BLYP predicts that the (110) surface of Fe2CoNi [P4/mmm] (6.1 Å film) (remark: doubtful: it includes the strain energy of another functional's geometry) has a γ_surf of 1.55 J/m2.
GGA-PBE predicts that the hexagonal ordered W0.5Mo0.5Sb (11-20) surface [P-6m2, #187] (3.6 Å thick) has a γ_surf of 1.39 J/m2.
CHGNet 0.3.0+D3(BJ) (machine-learned potential) predicts that the (0001) surface of β-Ge3N4 [P63/m] (6.2 Å film) has a γ_surf of 1.63 J/m2.
rigid-ion Morse (force field) predicts that the orthorhombic ordered Zr0.5Ti0.5O2 (0 1 0) surface [P21212, #18] (7.7 Å thick) has a γ_surf of 1.93 J/m2.
GGA-PBEsol predicts that the trigonal Ga2NAs (11-20) surface [P3m1, #156] (5.4 Å thick) has a γ_surf of 0.42 J/m2.
GGA-PBEsol predicts that the (100) surface of CoCu2 [C2/m] (18.4 Å film) has a γ_surf of 2.25 J/m2.
LDA predicts that the monoclinic LiMg2Sn (0 1 0) surface [Cm, #8] (6.5 Å thick) has a γ_surf of 0.74 J/m2.
rSCAN gives the tetragonal MoNi (1 1 0) surface [P4/mmm, #123] (9.2 Å thick) (remark: doubtful: it includes the strain energy of another functional's geometry) a γ_surf of 2.70 J/m2.
GGA-PBEsol gives the ZnSe (1 1 0) surface (10.0 Å thick) a γ_surf of 0.42 J/m2. In experiments on the (110) surface of ZnSe (F-43m), the surface energy is 0.6 J/m² ((110) face, fracture energy, fracture experiments).
GGA-PBEsol gives the rock-salt PbS (0 0 1) surface (15.0 Å thick) (remark: doubtful: it includes the strain energy of another functional's geometry) a γ_surf of 0.26 J/m2.
GGA-PBE predicts that the orthorhombic FeNiB2 (0 1 0) surface [Pmn21, #31] (15.6 Å thick) (remark: doubtful) has a γ_surf of 2.41 J/m2.
GGA-PBE predicts that the monoclinic TaPO (0 1 0) surface [P21/c, #14] (5.7 Å thick) has a γ_surf of 1.05 J/m2.
optB86b-vdW gives the (11-20) surface of millerite (NiS) [R3m] (18.8 Å film) (remark: doubtful: it includes the strain energy of another functional's geometry) a γ_surf of 0.92 J/m2.
PBEsol+D3(BJ) predicts that the monoclinic AgCuS2 (0 1 0) surface [P21/c, #14] (9.3 Å thick) (remark: doubtful: it includes the strain energy of another functional's geometry) has a γ_surf of 1.27 J/m2.
PET-OMat-S (machine-learned potential) gives the D03 Fe3Si (1 1 0) surface (3.9 Å thick) a γ_surf of 2.17 J/m2.
AM05 gives the rhombohedral ordered CdS0.8Se0.2 (11-20) surface [R3m, #160] (8.3 Å thick) (remark: doubtful: it includes the strain energy of another functional's geometry) a γ_surf of 0.38 J/m2.
GGA-PBE predicts that the hexagonal Ni2Ge (11-20) surface [P63/mmc, #194] (7.9 Å thick) (remark: doubtful: it includes the strain energy of another functional's geometry) has a γ_surf of 1.11 J/m2.
PET-OMat-S (machine-learned potential) gives the (11-20) surface of GaAlO3 [R3c] (4.9 Å film) a γ_surf of 1.47 J/m2.
GGA-PBEsol gives the rhombohedral ordered Cd0.5Zn0.5S0.5Se0.5 (11-20) surface [R3m, #160] (6.0 Å thick) a γ_surf of 0.35 J/m2.
RPBE predicts that the (100) surface of CaMnSi [P4/nmm] (9.8 Å film) (remark: doubtful: it includes the strain energy of another functional's geometry) has a γ_surf of 1.24 J/m2.
GGA-PBE gives the rhombohedral ordered LiZnP0.5As0.5 (11-20) surface [R3m, #160] (8.3 Å thick) a γ_surf of 0.50 J/m2.
GGA-PBEsol gives the orthorhombic TiNbSi2 (0 1 0) surface [Cmmm, #65] (9.0 Å thick) a γ_surf of 1.47 J/m2.
GGA-PBEsol gives the orthorhombic W2CoB2 (1 0 0) surface [Immm, #71] (7.9 Å thick) a γ_surf of 4.25 J/m2.
SevenNet-0 (machine-learned potential) predicts that the monoclinic ordered Ta0.5Nb0.5Al3 (0 1 0) surface [C2/m, #12] (9.6 Å thick) has a γ_surf of 1.53 J/m2.